Relaxed structures from a DFT study of O on Sb's site at the Al core of the 90° Shockley partial in AlSb (F-43m)

They can include metastable forms and reference structures, such as a clean host or a free molecule. Learned potentials proposed many of the starting structures, and made any amorphous part.

The defect in the dipole's cell (Al288OSb287, charge +2, net moment 1 μB), relaxed in r2SCAN:
576
Lattice="21.3824 -21.4636 0.0156 23.9224 21.4636 -0.0279 0 0 17.4789" pbc="T T T"
Sb 22.281 -18.339 0.019
Al 24.781 -17.435 0.032
Sb 24.649 -14.76 0.024
Sb 17.074 -14.738 0.016
Al 19.604 -13.845 0.021
Al 27.134 -13.823 0.018
Sb 11.959 -11.169 0.026
Sb 19.564 -11.165 0.013
Sb 27.102 -11.162 0.012
Al 22.091 -10.277 0.014
Sb 22.127 -7.599 0.007
Sb 29.628 -7.629 0.004
Al 32.136 -6.757 0.021
Al 24.651 -6.703 0.006
Al 9.39 -6.646 0.021
Sb 32.193 -4.08 0.02
Sb 24.779 -4.024 -0.002
Sb 9.318 -3.949 0.033
Al 4.177 -3.129 0.018
Al 1.257 0.453 0.017
Sb 38.595 3.091 0.014
Al 25.558 4.037 -0.008
Al 41.12 4.045 -0.005
Sb 10.823 6.554 0.05
Sb 25.688 6.713 -0.005
Sb 33.328 6.653 0.036
Sb 18.208 6.768 -0.003
Al 20.715 7.633 -0.004
Al 28.226 7.603 0.004
Al 35.872 7.582 0.005
Sb 20.73 10.292 0.001
Sb 28.272 10.287 0.001
Al 15.728 11.115 0.024
Al 23.235 11.191 -0.005
Al 30.807 11.184 0.016
Sb 23.192 13.865 -0.009
Sb 30.788 13.878 0.001
Al 18.186 14.669 -0.011
Al 25.703 14.759 -0.009
Sb 25.585 17.437 -0.018
Al 20.547 18.312 -0.018
Sb 3.828 -0.455 0.078
Al 8.674 0.44 0.146
Sb 8.588 3.128 0.144
Al 33.303 3.947 0.089
Sb 15.696 13.773 0.073
Al 34.715 -3.281 0.214
Al 11.195 3.85 0.174
Al 15.152 0.752 0.277
Sb 35.247 -0.67 0.736
Al 12.781 1.193 1.26
O 12.446 3.098 1.33
Sb 37.893 -0.665 1.933
Al 14.047 3.93 1.855
Sb 13.334 -3.859 2.041
Al 13.258 -6.578 2.129
Al 15.977 -3.061 2.146
Sb 31.338 -0.504 2.126
Al 26.463 0.462 2.1
Al 42.803 0.478 2.148
Al 7.103 4.099 2.146
Al 9.482 7.608 2.103
Sb 18.503 -18.318 2.195
Al 21.019 -17.418 2.202
Sb 20.881 -14.745 2.201
Sb 28.372 -14.718 2.195
Al 15.757 -13.879 2.201
Al 23.392 -13.852 2.203
Sb 15.75 -11.173 2.191
Sb 23.348 -11.179 2.195
Sb 30.845 -11.203 2.17
Al 33.355 -10.358 2.177
Al 18.292 -10.274 2.199
Al 25.856 -10.28 2.196
Al 10.696 -10.228 2.213
Sb 33.339 -7.714 2.187
Sb 18.331 -7.583 2.197
Sb 25.884 -7.609 2.189
Sb 10.711 -7.508 2.203
Al 20.877 -6.702 2.192
Al 28.397 -6.73 2.183
Sb 28.493 -4.052 2.178
Sb 5.486 -4.005 2.21
Sb 21.007 -4.021 2.189
Al 38.259 -3.308 2.189
Al 31.003 -3.18 2.199
Al 23.553 -3.116 2.178
Sb 16.508 -0.435 2.236
Sb 23.898 -0.449 2.155
Al 19.015 0.443 2.194
Sb 4.651 3.114 2.196
Sb 19.278 3.116 2.17
Sb 26.83 3.126 2.164
Al 37.188 3.898 2.197
Al 21.795 4.027 2.181
Al 29.412 3.998 2.176
Sb 14.339 6.609 2.152
Sb 37.138 6.619 2.182
Sb 21.923 6.699 2.177
Sb 29.505 6.688 2.181
Al 16.879 7.51 2.176
Al 24.44 7.611 2.181
Al 32.062 7.565 2.229
Sb 16.932 10.187 2.201
Sb 24.482 10.289 2.181
Sb 32.094 10.276 2.201
Al 19.437 11.118 2.184
Al 27.005 11.188 2.184
Sb 19.415 13.795 2.186
Sb 26.979 13.871 2.179
Al 21.909 14.722 2.177
Al 29.503 14.776 2.187
Sb 21.795 17.401 2.167
Al 24.285 18.319 2.165
Sb 23.946 20.996 2.162
Al 35.834 -6.861 2.297
Al 8.007 -3.057 2.252
Al 5.094 0.452 2.268
Sb 34.538 3.037 2.323
Sb 35.794 -4.21 2.426
Sb 7.682 -0.388 2.456
Al 33.786 0.457 2.658
Sb 12.668 -0.164 3.778
Sb 15.34 3.123 4.135
Al 12.116 -2.841 4.196
Al 38.911 0.458 4.234
Sb 14.508 -7.506 4.339
Sb 27.581 -0.46 4.326
Sb 41.501 -0.46 4.274
Al 30.088 0.459 4.254
Al 17.914 4.004 4.269
Al 41.118 4.036 4.346
Al 20.654 7.57 4.35
Al 20.548 18.333 4.344
Sb 22.274 -18.334 4.387
Al 24.772 -17.427 4.392
Sb 24.634 -14.761 4.391
Sb 17.073 -14.748 4.38
Al 19.604 -13.855 4.384
Al 27.126 -13.857 4.395
Sb 11.962 -11.18 4.389
Sb 19.569 -11.175 4.378
Sb 27.08 -11.197 4.383
Al 22.095 -10.286 4.381
Al 29.585 -10.338 4.359
Al 14.487 -10.221 4.368
Sb 29.58 -7.684 4.367
Sb 22.131 -7.608 4.372
Al 32.097 -6.895 4.372
Al 17.074 -6.651 4.379
Al 24.651 -6.707 4.372
Al 9.454 -6.535 4.391
Sb 32.09 -4.261 4.361
Sb 39.485 -4.106 4.401
Sb 17.17 -3.961 4.381
Sb 24.774 -4.032 4.361
Sb 9.479 -3.79 4.392
Al 4.138 -3.143 4.383
Al 19.761 -3.108 4.372
Al 27.297 -3.134 4.359
Sb 3.764 -0.47 4.382
Sb 20.13 -0.445 4.43
Al 1.243 0.459 4.359
Al 15.197 0.451 4.37
Al 22.694 0.452 4.375
Sb 23.031 3.119 4.355
Sb 30.664 3.092 4.388
Sb 38.574 3.118 4.362
Sb 8.195 3.211 4.387
Al 25.574 4.03 4.352
Sb 33.325 6.642 4.441
Sb 18.135 6.665 4.353
Sb 25.702 6.711 4.358
Sb 10.708 6.912 4.35
Al 13.254 7.632 4.352
Al 28.24 7.612 4.362
Al 35.875 7.568 4.375
Sb 20.698 10.241 4.361
Sb 13.217 10.278 4.36
Sb 28.293 10.304 4.363
Al 15.734 11.104 4.391
Al 23.205 11.16 4.362
Al 30.83 11.223 4.375
Sb 15.714 13.751 4.439
Sb 23.171 13.837 4.361
Sb 30.841 13.934 4.364
Al 18.187 14.688 4.379
Al 25.68 14.737 4.359
Sb 25.556 17.413 4.352
Al 33.292 3.935 4.509
Al 34.51 -3.306 4.604
Al 8.791 0.621 4.749
Al 10.44 4.398 4.862
Sb 34.004 -0.684 5.143
Al 11.148 0.662 5.792
Sb 31.345 -0.675 6.307
Al 14.405 4.07 6.439
Sb 15.772 -11.142 6.549
Sb 18.348 -7.582 6.55
Al 13.241 -6.546 6.515
Sb 21.02 -4.027 6.546
Sb 13.28 -3.809 6.471
Al 30.955 -3.306 6.534
Sb 37.907 -0.509 6.471
Al 26.443 0.473 6.536
Al 42.776 0.464 6.47
Sb 11.928 3.135 6.549
Sb 19.178 3.114 6.468
Sb 26.812 3.134 6.545
Al 21.732 4.007 6.503
Al 29.377 4.028 6.547
Sb 14.438 6.721 6.533
Sb 21.899 6.683 6.532
Al 16.949 7.584 6.549
Al 24.424 7.59 6.536
Sb 24.47 10.269 6.543
Al 19.47 11.134 6.55
Al 26.994 11.166 6.545
Sb 26.961 13.847 6.542
Al 21.921 14.743 6.544
Al 29.484 14.746 6.541
Sb 21.802 17.422 6.533
Al 24.291 18.335 6.537
Sb 23.953 21.014 6.518
Sb 18.477 -18.328 6.565
Al 20.999 -17.429 6.574
Sb 20.868 -14.754 6.576
Sb 28.355 -14.718 6.601
Al 23.382 -13.864 6.581
Al 15.804 -13.833 6.567
Sb 23.337 -11.19 6.571
Sb 30.826 -11.139 6.572
Al 18.313 -10.264 6.562
Al 25.845 -10.294 6.57
Al 33.352 -10.334 6.568
Al 10.697 -10.234 6.571
Sb 33.339 -7.684 6.578
Sb 25.864 -7.627 6.562
Sb 10.708 -7.515 6.566
Al 35.845 -6.851 6.634
Al 28.377 -6.769 6.557
Al 20.89 -6.703 6.558
Sb 28.443 -4.104 6.552
Sb 5.457 -4.041 6.557
Al 38.224 -3.192 6.563
Al 7.966 -3.081 6.56
Al 23.565 -3.124 6.551
Al 15.908 -3.026 6.575
Sb 23.912 -0.458 6.556
Al 4.861 0.444 6.614
Al 18.791 0.455 6.586
Sb 4.586 3.121 6.582
Al 37.289 4.021 6.584
Al 7.041 4.088 6.631
Sb 29.492 6.71 6.555
Sb 37.199 6.706 6.558
Al 32.044 7.595 6.596
Al 9.445 7.684 6.587
Sb 16.967 10.242 6.577
Sb 32.087 10.295 6.566
Sb 19.44 13.798 6.55
Sb 35.81 -4.199 6.714
Sb 7.337 -0.466 6.689
Sb 16.173 -0.354 6.718
Sb 34.748 3.089 6.699
Al 35.475 0.502 7.019
Sb 11.133 -0.438 8.288
Al 11.793 -3.036 8.609
Al 30.349 0.453 8.61
Al 39.156 0.45 8.606
Al 14.491 -10.237 8.729
Sb 14.522 -7.531 8.686
Al 17.086 -6.681 8.732
Sb 39.479 -4.128 8.723
Sb 17.206 -4.002 8.715
Sb 24.781 -4.027 8.742
Al 19.776 -3.121 8.727
Al 27.311 -3.128 8.738
Sb 20.114 -0.456 8.718
Sb 27.755 -0.464 8.656
Sb 41.662 -0.465 8.694
Al 22.656 0.458 8.711
Sb 22.987 3.123 8.695
Sb 30.695 3.111 8.705
Sb 15.624 3.261 8.66
Al 25.538 4.031 8.715
Al 41.13 4.047 8.742
Al 10.726 4.127 8.725
Al 18.119 4.08 8.7
Sb 18.203 6.733 8.731
Sb 25.677 6.706 8.728
Sb 10.719 6.773 8.723
Al 13.226 7.621 8.719
Al 20.705 7.614 8.727
Al 28.217 7.593 8.739
Al 35.874 7.582 8.742
Sb 13.22 10.264 8.724
Sb 20.727 10.28 8.738
Sb 28.261 10.275 8.737
Al 23.231 11.183 8.73
Sb 23.187 13.859 8.73
Sb 30.768 13.855 8.735
Al 18.189 14.675 8.727
Al 25.697 14.754 8.729
Sb 25.577 17.431 8.722
Al 20.55 18.316 8.723
Sb 22.255 -18.337 8.77
Al 24.749 -17.428 8.789
Sb 24.636 -14.756 8.772
Sb 17.079 -14.737 8.759
Al 19.61 -13.846 8.766
Al 27.12 -13.82 8.78
Sb 11.959 -11.169 8.76
Sb 19.569 -11.165 8.756
Sb 27.095 -11.159 8.761
Al 22.097 -10.28 8.76
Al 29.598 -10.267 8.765
Sb 22.13 -7.601 8.751
Sb 29.623 -7.608 8.753
Al 32.139 -6.757 8.759
Al 9.367 -6.679 8.754
Al 24.655 -6.707 8.752
Sb 32.196 -4.08 8.758
Sb 9.277 -3.997 8.751
Al 4.166 -3.13 8.755
Sb 3.77 -0.462 8.848
Al 8.654 0.428 8.799
Al 1.221 0.454 8.777
Sb 8.303 3.113 8.761
Sb 38.602 3.094 8.758
Al 33.305 3.946 8.827
Sb 33.329 6.651 8.773
Al 15.728 11.126 8.763
Al 30.795 11.168 8.753
Sb 15.697 13.783 8.81
Al 34.717 -3.279 8.952
Al 15.086 0.675 9.017
Sb 35.249 -0.668 9.473
Al 12.721 0.687 10.096
Sb 37.894 -0.662 10.673
Sb 13.308 -3.884 10.755
Al 26.457 0.461 10.837
Sb 11.966 3.178 10.843
Al 14.403 4.175 10.824
Sb 18.512 -18.313 10.949
Sb 28.38 -14.732 10.944
Al 15.756 -13.873 10.939
Sb 15.745 -11.164 10.926
Sb 23.353 -11.182 10.945
Sb 30.838 -11.177 10.934
Al 33.354 -10.351 10.923
Al 18.29 -10.272 10.938
Al 10.693 -10.24 10.949
Sb 33.341 -7.708 10.927
Sb 18.326 -7.581 10.934
Sb 25.887 -7.614 10.938
Sb 10.706 -7.526 10.934
Al 20.873 -6.699 10.931
Al 28.401 -6.738 10.947
Al 13.254 -6.596 10.857
Sb 28.496 -4.058 10.927
Sb 5.484 -4.006 10.946
Sb 21.001 -4.017 10.925
Al 38.26 -3.305 10.929
Al 31.004 -3.184 10.939
Al 15.955 -3.077 10.889
Al 23.548 -3.114 10.917
Sb 31.339 -0.506 10.865
Sb 23.89 -0.446 10.89
Al 42.799 0.481 10.904
Sb 19.292 3.116 10.886
Sb 26.818 3.126 10.891
Al 37.189 3.9 10.937
Al 21.804 4.025 10.902
Al 29.403 3.995 10.91
Al 7.08 4.074 10.923
Sb 37.137 6.621 10.921
Sb 21.925 6.699 10.912
Sb 29.499 6.684 10.918
Sb 14.465 6.807 10.914
Al 9.479 7.641 10.91
Al 16.98 7.618 10.917
Al 24.44 7.61 10.916
Sb 16.983 10.27 10.941
Sb 24.482 10.289 10.918
Sb 32.088 10.267 10.937
Al 19.48 11.165 10.923
Al 27.004 11.187 10.921
Sb 19.435 13.831 10.926
Sb 26.976 13.869 10.917
Al 21.927 14.742 10.917
Al 29.5 14.772 10.922
Sb 21.805 17.416 10.909
Al 24.293 18.33 10.909
Sb 23.939 21.004 10.931
Al 21.032 -17.415 10.969
Sb 20.885 -14.744 10.952
Al 23.398 -13.855 10.962
Al 25.863 -10.286 10.955
Al 35.836 -6.855 11.037
Al 8.012 -3.08 10.975
Sb 16.488 -0.448 10.984
Al 19.002 0.448 10.951
Al 5.089 0.46 11
Sb 4.625 3.115 10.956
Al 32.057 7.558 10.967
Sb 7.697 -0.401 11.137
Sb 34.538 3.037 11.063
Sb 35.795 -4.206 11.166
Al 33.787 0.456 11.396
Sb 12.646 -0.401 12.645
Al 12.113 -3.029 12.997
Sb 41.493 -0.458 13.022
Al 30.087 0.458 12.991
Al 38.905 0.459 12.977
Sb 15.581 3.123 12.968
Sb 24.656 -14.764 13.148
Sb 17.07 -14.744 13.12
Al 19.602 -13.853 13.128
Sb 11.959 -11.182 13.129
Sb 19.566 -11.173 13.118
Sb 27.096 -11.216 13.137
Al 22.092 -10.284 13.122
Al 14.483 -10.22 13.108
Sb 29.588 -7.71 13.13
Sb 22.128 -7.607 13.11
Sb 14.5 -7.504 13.082
Al 32.097 -6.898 13.115
Al 17.069 -6.656 13.119
Al 24.649 -6.705 13.113
Al 9.445 -6.577 13.126
Sb 32.089 -4.264 13.102
Sb 39.486 -4.1 13.142
Sb 17.163 -3.966 13.121
Sb 24.773 -4.029 13.099
Sb 9.461 -3.845 13.126
Al 4.156 -3.137 13.128
Al 19.755 -3.107 13.11
Al 27.295 -3.13 13.1
Sb 3.802 -0.463 13.139
Sb 27.579 -0.457 13.062
Al 1.269 0.467 13.113
Al 15.203 0.462 13.132
Al 22.697 0.456 13.115
Sb 23.035 3.123 13.087
Sb 30.656 3.092 13.124
Sb 38.571 3.119 13.104
Sb 8.309 3.255 13.141
Al 18.084 4.02 13.068
Al 25.576 4.031 13.086
Al 41.115 4.039 13.09
Al 10.79 4.144 13.051
Sb 18.179 6.689 13.098
Sb 25.699 6.712 13.097
Sb 10.75 6.783 13.076
Al 20.686 7.588 13.097
Al 28.237 7.609 13.101
Al 35.872 7.567 13.114
Al 13.241 7.661 13.099
Sb 13.219 10.302 13.108
Sb 20.719 10.259 13.102
Sb 28.288 10.3 13.102
Al 15.74 11.118 13.133
Al 23.223 11.172 13.104
Al 30.825 11.211 13.114
Sb 23.183 13.849 13.102
Sb 30.831 13.918 13.102
Al 18.191 14.696 13.121
Al 25.692 14.747 13.101
Sb 25.571 17.423 13.094
Al 20.55 18.337 13.086
Sb 22.314 -18.326 13.155
Al 24.826 -17.429 13.185
Al 27.157 -13.88 13.154
Al 29.608 -10.371 13.151
Sb 20.132 -0.445 13.174
Al 33.286 3.933 13.246
Sb 33.321 6.64 13.18
Sb 15.717 13.763 13.181
Al 34.509 -3.308 13.345
Al 8.797 0.656 13.37
Sb 34.002 -0.686 13.882
Al 11.264 0.667 14.658
Sb 31.343 -0.674 15.045
Sb 37.898 -0.512 15.212
Al 42.779 0.466 15.21
Sb 11.994 3.172 15.204
Al 14.484 4.067 15.162
Sb 18.479 -18.327 15.305
Al 21.003 -17.429 15.318
Sb 20.87 -14.754 15.316
Al 23.385 -13.864 15.322
Al 15.798 -13.831 15.306
Sb 30.87 -11.267 15.336
Sb 23.337 -11.19 15.311
Sb 15.767 -11.14 15.29
Al 18.308 -10.264 15.301
Al 25.846 -10.296 15.306
Al 33.348 -10.335 15.313
Al 10.695 -10.24 15.315
Sb 33.335 -7.687 15.324
Sb 18.346 -7.584 15.289
Sb 25.864 -7.628 15.3
Sb 10.707 -7.523 15.312
Al 28.378 -6.768 15.299
Al 20.887 -6.702 15.294
Al 13.248 -6.581 15.287
Sb 28.442 -4.103 15.292
Sb 5.48 -4.026 15.304
Sb 21.02 -4.027 15.281
Sb 13.294 -3.858 15.276
Al 30.954 -3.306 15.274
Al 38.221 -3.194 15.305
Al 8.006 -3.097 15.307
Al 23.564 -3.12 15.287
Al 15.915 -3.033 15.322
Sb 23.92 -0.455 15.292
Al 4.96 0.468 15.335
Al 18.811 0.457 15.336
Al 26.447 0.479 15.272
Sb 19.272 3.11 15.265
Sb 26.81 3.14 15.285
Al 21.799 4.016 15.27
Al 29.375 4.03 15.287
Al 37.281 4.021 15.322
Sb 14.452 6.726 15.262
Sb 21.917 6.694 15.285
Sb 29.491 6.711 15.295
Sb 37.194 6.706 15.299
Al 9.554 7.515 15.341
Al 16.959 7.593 15.281
Al 24.438 7.601 15.283
Al 32.042 7.594 15.337
Sb 16.975 10.25 15.314
Sb 24.481 10.28 15.288
Sb 32.085 10.293 15.307
Al 19.478 11.14 15.287
Al 27.005 11.176 15.289
Sb 19.444 13.804 15.29
Sb 26.974 13.859 15.284
Al 21.927 14.747 15.284
Al 29.5 14.755 15.285
Sb 21.807 17.426 15.272
Al 24.297 18.337 15.276
Sb 23.961 21.014 15.256
Sb 28.416 -14.749 15.355
Al 35.842 -6.856 15.378
Sb 7.484 -0.449 15.42
Sb 4.74 3.141 15.36
Sb 34.741 3.088 15.437
Al 7.249 4.066 15.439
Sb 35.807 -4.203 15.457
Sb 16.181 -0.356 15.47
Al 35.468 0.501 15.761
Sb 11.194 -0.326 17.177
Al 39.151 0.448 17.343
Al 30.35 0.455 17.349
Al 11.845 -2.977 17.405
Sb 27.756 -0.458 17.394
Sb 41.657 -0.47 17.426
Sb 30.694 3.113 17.445
Sb 15.705 3.313 17.377
Al 29.615 -10.297 17.475
Al 14.494 -10.246 17.48
Sb 14.531 -7.545 17.451
Al 17.091 -6.684 17.475
Sb 39.477 -4.133 17.462
Sb 17.219 -4.005 17.456
Al 19.788 -3.125 17.468
Al 27.307 -3.12 17.472
Sb 20.141 -0.462 17.455
Al 22.676 0.46 17.451
Sb 23.015 3.124 17.467
Al 18.189 4.131 17.457
Al 13.235 7.621 17.451
Sb 13.223 10.259 17.462
